First-principles data

Q: What does rev-vdW-DF2 give for a bilayer of SnSSe (S-Sn-Se from the bottom) on PtSe2 in AbC BaC stacking (sites lettered from the bottom, anions in capitals, strained to a common lattice) (remark: not checked against measurements)?
A: The ΔV (top vacuum − bottom vacuum) is 180.8 mV, the ω_shear (rigid layers) is 16.8 cm-1 and the interlayer breathing mode frequency in the rigid-layer approximation is 28.5 cm-1.

Q: What does harmonic transition-state theory on RPBE//rev-vdW-DF2 give for the elementary step TiI4* → TiI3* + I* on the Al-terminated (110) surface of Al3Ti at a preadsorbed Al coverage of 17.1 nm⁻² (periodic surface cell of 1.4 square nanometres) (remark: an adsorbed state may be short-lived; it may split as it lands; the saddle has no imaginary mode on a rigid slab; may be too fast, as any rise to the separated fragments isn't counted)?
A: The log10(k1/s⁻¹), forward step, T = 200 °C is 12.1, the log10(k1/s⁻¹), forward step, T = 300 °C is 12.1 and the log10(k1/s⁻¹), forward step, T = 400 °C is 12.1.

Task: estimate the r2SCAN-D4/SMD//B3LYP-D4 result for the cleavage of the Si–O bond by aqueous HF2⁻ in the Si(OH)F2-OSiH3 cluster model of SiO2 (with 6 extra explicit water molecules and 1 M etchant, via an associative route) (remark: this method missed its lab check).
Answer: ΔG‡(25 °C, largest rise from reactants or any earlier minimum) 24.5 kJ mol⁻¹ and log₁₀(k_TST/s⁻¹) per bond (25 °C, [etchant] = 1 M) 8.5

Task: estimate the HSE06 on r2SCAN geometries result for an O atom (bonded to 1 In and 2 Ga at 1.83 to 2.11 Å) in amorphous In-Ga-O with In:Ga = 1:1 (pristine, quenched model 6) (remark: such values missed their lab check; a learned potential made the glass).
Answer: ¹⁷O quadrupole coupling C_Q (eQV_zz/h) 5.53 MHz

Task: estimate the HSE06 ΔSCF on r2SCAN+rVV10 geometries result for an O atom (bonded to 2 H, and to Ga of the surface) of intact adsorbed H2O on clean In0.5Ga0.5As(110) (coverage 0.69 × 10¹⁴ cm⁻²) (remark: its lab check passed, but had no case like this; the alloy is an ordered stand-in).
Answer: BE(O 1s) relative to E_vac of the surface prior to adsorption (single-line experimental calibration) 538.49 eV

Q: What does rev-vdW-DF2//r2SCAN+rVV10 give for the etch step (*Si)2(*SiH)Si(NH2) + HCl(g) → (*Si)2SiCl(NH2) + *SiH2 (HCl breaking the Si-Si dimer bond) on H/Si(100)-(2×1) with H-Si-Si-H dimers (lateral cell size: 1.18 nm²) (remark: not checked against measurements)?
A: The reaction energy from separated reactants to product is -0.95 eV.

Task: estimate the HSE06-D3(BJ)//r2SCAN+rVV10 result for the reaction O-Fe(C5H5)* + H2 → O-FeH* + CpH (co-reactant's ligand exchange; following O-H* + FeCp2 → O-Fe(C5H5)* + CpH; the grafted Fe is bonded to one O and one OH of the surface) on α-cristobalite SiO2(101) with single silanols (one OH per surface Si) at 4.9 per nm² (1.63 nm² simulation cell) (remark: not checked against measurements).
Answer: precursor-state adsorption energy before reaction (negative = bound) -0.05 eV, E(separated products) − E(separated reactants) 1.12 eV, E_rxn with the gaseous product still adsorbed, relative to the separated reactants 0.36 eV and energy needed to release the adsorbed product into the gas phase 0.76 eV

Q: What does transition-state theory with Eckart tunneling on PW6B95-D3(BJ)//ωB97X-D3(BJ) give for the gas-phase formation of GaH2(CH3) and CH4 from GaH(CH3)2 and H2 by protonolysis (remark: the same calculation in ωB97M-V missed its lab check on rates)?
A: The common logarithm of the high-pressure limiting rate coefficient in cm³ molecule⁻¹ s⁻¹ at 100 °C is -29.9, the common logarithm of the high-pressure limiting rate coefficient in cm³ molecule⁻¹ s⁻¹ at 200 °C is -26.3, the common logarithm of the high-pressure limiting rate coefficient in cm³ molecule⁻¹ s⁻¹ at 300 °C is -23.8 and the common logarithm of the high-pressure limiting rate coefficient in cm³ molecule⁻¹ s⁻¹ at 400 °C is -22.0.

Task: estimate the LAK with a full core hole on r2SCAN geometries result for an O atom (of a hydroxyl; neighbours Zn at 1.91 Å (which has 4 O), Ga at 2.03 Å (5 O); H at 0.974 Å; 0.97 Å from the defect) at interstitial H (charge +1; as a hydroxyl; nearest metals Zn at 2.4 Å, Zn at 2.5 Å, Ga at 2.6 Å, Zn at 2.7 Å and Ga at 3.0 Å) in amorphous Ga-Zn-O with Ga:Zn = 2:1 (broadening = 1 eV, energy calibrated to expt. ZnO peak) (remark: such values missed their lab check; a learned potential made the glass; includes a lasting rearrangement of the glass).
Answer: oxygen K-edge XAS onset (0.25 Mb cross-section threshold) 533.49 eV, centre of gravity of the oxygen K-edge X-ray absorption spectrum over 528–548 eV 539.37 eV, energy position of peak 1 of 2 in the O K-edge X-ray absorption near-edge structure 536.6 eV and energy of the 2nd of 2 peaks in the O K-edge XANES 543.5 eV

Q: What does r2SCAN+rVV10 give for NaCl-type GaN with 8.33% Be and 8.33% Ti substitution on the cation sublattice (no applied stress, one SQS realization with cell contents Ga40Be4Ti4N48)?
A: The volume per cation site is 18.63 Å3.

Q: What does HSE06 on r2SCAN geometries give for an O atom (bonded to 3 Ga; 3.75 Å from the defect) at interstitial H (charge -1; as a hydroxyl; nearest metals Ga at 2.4 Å, Ga at 2.6 Å, In at 2.7 Å, Ga at 2.9 Å and In at 2.9 Å) in amorphous In-Ga-O with In:Ga = 1:2 (remark: such values missed their lab check; a learned potential made the glass; metals trap two of the electrons, and in HSE06 such forms are almost never as stable as charge +1; includes a lasting rearrangement of the glass)?
A: The ¹⁷O quadrupole coupling C_Q (eQV_zz/h) is 7.29 MHz.

Task: estimate the ωB97M-V/SMD//B3LYP-D4 result for Si–Ge bond oxidation in SiF3-Ge(GeH3)3 (SiGe model cluster) by aqueous HO2⁻ (reactants plus 3 explicit H2O, etchant conc. 1 M, multistep oxidative route) (remark: this method missed its lab check).
Answer: E_elec(RC) rel. to isolated reactants -31.1 kJ mol⁻¹, electronic energy of the adduct intermediate relative to the separated reactants -123.1 kJ mol⁻¹, SCF energy of TS2 relative to the separated reactants, Ge-O bond making, Si-Ge and O-O bond rupture with H transfer -79.2 kJ mol⁻¹ and Eel(product complex) − Eel(separated reactants) -582.5 kJ mol⁻¹

Task: estimate the binary-encounter-Bethe (BEB) theory on G0W0 levels//ωB97X-D3(BJ) result for gaseous Ga(iPr)2 (name: diisopropylgallium) (remark: not checked against measurements).
Answer: 50 eV total electron ionisation (EI) cross-section 21.0 Å², 70 eV total electron ionisation (EI) cross-section 21.9 Å², 100 eV total electron ionisation (EI) cross-section 21.1 Å², 200 eV total electron ionisation (EI) cross-section 16.7 Å², 500 eV total electron ionisation (EI) cross-section 9.92 Å² and 1000 eV total electron ionisation (EI) cross-section 6.09 Å²

Task: estimate the hybrid DFT (HSE06) result for a La-on-Hf substitution adjacent to interstitial Li in monoclinic HfO2 [P21/c] (charge +1, spin 1/2, about C1 symmetry, nucleus: Li with 4 O at 1.83 to 2.02 Å and 3 Hf at 2.58 to 2.75 Å, part of the defect, 2.8 Å from the atom with the most spin).
Answer: ⁷Li Fermi contact coupling A_iso -1.53 MHz, anisotropic ⁷Li hyperfine constant b (A∥ = a + 2b) 1.47 MHz, ⁷Li quadrupole coupling constant (QCC) -0.24 MHz, EFG asymmetry parameter η 0.79 and atomic spin population (Voronoi partitioning) -0.004 electrons

Q: What does RPBE on rescaled r2SCAN geometries give for an added oxygen atom in amorphous W4N (one cell, deepest site, neighbors: W (1.99 Å), W (2.02 Å), W (2.08 Å), W (2.11 Å), ZPE excluded) (remark: not checked against measurements; a site's energy may be too low, if the glass itself settled; a most stable site has a host atom moved to another place, and a lower one may have been missed; a learned potential made the glass)?
A: The solution energy per atom at the energetically most favourable site, relative to spin-triplet O2(g) is -2.11 eV.

Task: estimate the r2SCAN+rVV10//rev-vdW-DF2 result for SiH2I2* → SiHI2* + H* on the Si-terminated NiSi2(111) surface with 5.2 CH2CHCH2/nm² preadsorbed (periodic surface cell of 1.15 square nanometres) (remark: the same calculation in rev-vdW-DF2 missed its lab check on clean surfaces' barriers; the surface itself rearranges; the layer rearranges into a higher form than its reference, and a lower one may exist; the layer has a lower arrangement that the search missed; the search may have missed a lower arrangement of the layer; the barrier may be too low, as DFT didn't follow the whole path).
Answer: reverse Ea relative to isolated adsorbed products 1.32 eV

Q: What does r2SCAN+rVV10 give for the reaction Si-O + HCl → Si-Cl + H-O of one molecule with one Si-O bond in BSG (Si30B8O72, B:Si = 4:15) (at one typical 1.62 Å bond of the attacked SiO4 unit, leaving O shared by 2 Si with a bond angle of 130°, product-state values) (remark: the glass is a bond-switching model)?
A: The distance between the attacked Si and the leaving O is 3.55 angstrom, the Si···Cl separation of the attacked centre and the guest molecule's Cl is 2.00 angstrom, the distance between the attacking molecule's chlorine and the transferring hydrogen is 2.82 angstrom and the r(leaving O···transferred H) is 0.97 angstrom.

Q: What does TASK give for hydrogen interstitial near the heterointerface of an amorphous ZrO2 film on amorphous Al2O3 (4.2 Å from interface 2 in a-ZrO2, bonded to 1 O for q = +1 and to 2 Zr for q = -2) (remark: one site in one model; the H stays a proton, with its electrons on the stack's own atoms; the same calculation in HSE06 missed its lab check)?
A: The disproportionation energy U_eff for 2 D^q → D^(q+1) + D^(q−1), q = 0 is -2.03 eV and the disproportionation energy U_eff for 2 D^q → D^(q+1) + D^(q−1), q = -1 is 2.28 eV.

Q: What does rev-vdW-DF2 give for the reaction Ti(CH3CH(CH2)CH3)CpCl2* → Ti(CH3C(CH2)CH3)CpCl2* + H* on Al-terminated γ-TiAl(110) (remark: the barrier may be far too high, as the path may not begin at the reactant's lowest pose; further bonds break past the saddle)?
A: The r(C···H) of the scissile bond in the transition structure is 1.56 angstrom, the net Bader charge of the adsorbate at the transition state is -1.64 e and the E_ZPE(TS) − E_ZPE(IS) is -0.13 eV.

Q: What does DFT (r2SCAN) give for an In atom (bonded to 5 O at 2.06 to 2.19 Å) in amorphous In-Zn oxide (In:Zn = 1:1) (defect-free, quenched sample 7) (remark: such values missed their lab check, which had only other elements; a learned potential made the glass; the sign means little, as η is near 1)?
A: The nuclear quadrupole interaction constant C_Q(¹¹⁵In) is -77 MHz and the EFG asymmetry parameter η is 0.99.

Task: estimate the PBEsol (partly with r2SCAN force constants) + T-matrix and Boltzmann transport result for a Sb-on-Zn substitution in zinc blende ZnTe (defect charge +1, carrier-phonon scattering not included) (remark: the same calculation in r2SCAN missed its lab check on dopants that give free carriers; the defect's scattering is probably a little low; from a small supercell, whose images affect the defect strongly).
Answer: lattice thermal conductivity at 300 K for a defect concentration of 1 × 10¹⁷ cm⁻³ 21.3 W/(m·K), lattice component of the thermal conductivity at 300 K with 1 × 10¹⁸ defects per cm³ 19.0 W/(m·K), lattice thermal conductivity κl (300 K, 1e19 defects/cm³) 13.3 W/(m·K), lattice thermal conductivity at 300 K for a defect concentration of 1 × 10²⁰ cm⁻³ 7.42 W/(m·K) and phonon heat conductivity for 1 × 10²¹ defects per cubic centimeter at 300 K 3.15 W/(m·K)

Task: estimate the hybrid DFT (HSE06) result for a Nb-on-Sn substitution in tetragonal SnO (using elemental reference phases for the atomic chemical potentials) (remark: an unsure finite-size correction; a hybrid suits this metal reservoir poorly; not checked against measurements).
Answer: ΔHf (EF = E_VBM + Eg/2) -0.26 eV

Task: estimate the HSE06 at r2SCAN's lattice result for an O self-interstitial adjacent to an O self-interstitial in bixbyite In2O3 (charge -2, C1 symmetry, local vibrational mode: the 2nd highest of 5) (remark: its lab check passed, but had no case like this).
Answer: vibrational wavenumber in the harmonic approximation using a cell with 80 sites and a single k point 725 cm-1

Q: What does optB88-vdW//rev-vdW-DF2 give for CH2CH2OH on PF3-precovered Ir(111) (2.9 PF3/nm²) (periodic surface cell of 1.03 square nanometres) (remark: the same calculation in rev-vdW-DF2 missed its lab check on clean surfaces)?
A: The formation energy referenced to gas-phase CH4, H2O and H2 is 1.07 eV and the weakening of adsorption relative to the clean surface (positive if weaker) is -0.06 eV.

Task: estimate the rev-vdW-DF2 result for a single Al atom adsorbed on the pristine β-Si3N4(0001) surface (remark: the same calculation in r2SCAN+rVV10 missed its lab check on barriers; it lies within the top layers, so is no ordinary adatom; the surface is metastable, as it has a lower form).
Answer: lowest-barrier direction's hop activation energy 1.369 eV

Q: What does harmonic transition-state theory on rev-vdW-DF2 give for SiCl4* → SiCl3* + Cl* on Si-terminated CoSi2(111) with 9.0 Cl nm⁻² preadsorbed (periodic surface cell of 1.12 square nanometres) (remark: this method missed its lab check on clean surfaces' barriers; the barrier may be too high, as the path starts above the reactants' lowest state; the saddle has no imaginary mode on a rigid slab; the surface itself rearranges; the layer rearranges into a higher form than its reference, and a lower one may exist; may include a further rebuilding of the surface; the saddle is mainly another motion than the bond's breaking; may be too fast, as any rise to the separated fragments isn't counted)?
A: The log10 of the probability of reaction per impinging gas molecule at 300 °C, provided the layer does not block it is -29.7.

Q: What does LDA + Kubo-Greenwood on PBEsol geometries give for a random distribution of Ni on the Si sublattice of Ni2Si [Pnma] (12.0 per 100 lattice sites, i.e. 36% of the Si sublattice, ferromagnetic initialization, static lattice, directionally averaged) (remark: a cell changed shape, which a film might not allow)?
A: The ρ0↑ (↑ = spin parallel to the starting moments) is 120 μΩ cm and the spin-down residual resistivity (spin antiparallel to the initial moments) is 120 μΩ cm.

Q: What does DFT (r2SCAN) give for a Ga-on-Hf substitution adjacent to a missing O atom in HfZrO4 [Pc] (on the O sublattice with 2 Hf and 1 Zr neighbours, average bond length 2.11 Å, total magnetization 1 μB for q = -2 and 0 μB for q = -3) (remark: it has rearranged away from the named sites; such energies were too low in their lab check)?
A: The vertical photoionization energy for electron emission from charge state -3 is 0.87 eV.

Q: What does DFT (r2SCAN) give for antipolar orthorhombic (Pbca) HfO2 with La on 12.5% of the cation sites and compensating vacancies on 3.12% of the O sites (clamped to the polar phase's (001) plane at -2% biaxial strain, in its own lowest orientation, one quasi-random Hf28La4O62 cell) (remark: not checked against measurements)?
A: The shortest cell edge in the pseudocubic setting is 5.005 angstrom, the intermediate-length cell edge in the pseudocubic setting is 5.184 angstrom and the longest edge of the pseudocubic cell is 5.309 angstrom.

Q: What does rev-vdW-DF2 give for the band of the antisymmetric C-H stretch of CH3 bonded to N (the lower in wavenumber of 2 such; 2 modes per cell) at the reacting site after the step SiMe3(NMe2) → SiMe3* + NMe2* on Ru(0001)-(2×2)-O (hcp hollow, 1/4 ML) (slab model with a cell area of 1.0 nm²) (remark: the product may have lower forms)?
A: The average length of the stretching bonds is 1.106 angstrom.

Q: What does hybrid DFT (HSE06) give for O vacancy in the vicinity of the a-In3GaZn2O8/a-HfO2 interface (0.8 Å into the amorphous HfO2 from interface 1, total charge +2, reaction: H in the O vacancy + H on a nearby anion → the vacancy + H2) (remark: one path at one site in one model; the vacancy has moved by the end; may include a change elsewhere in the stack; the reactants have a lower arrangement; not checked against measurements)?
A: The energy difference between final and initial states, E_f − Ei is -0.83 eV.

Q: What does rev-vdW-DF2 give for the reaction HiPr-amd* → iPr-amd* + H* on Al-terminated NiAl(100) (HiPr-amd: N,N'-diisopropylacetamidine, iPr-amd: N,N'-diisopropylacetamidinate)?
A: The r(N···H) of the scissile bond in the transition structure is 1.56 angstrom, the modulus of the imaginary harmonic frequency of the transition structure on a rigid slab is 1327 cm-1, the net Bader charge of the adsorbate at the transition state is -2.44 e and the E_ZPE(TS) − E_ZPE(IS) is -0.27 eV.